r2SCAN run on zinc-blende GeSi (F4̄3m), Se_Ge defect, ordered model, q = +2 finished: onsite force constant Φii of the selenium atom along any direction = 7.0 eV/Å²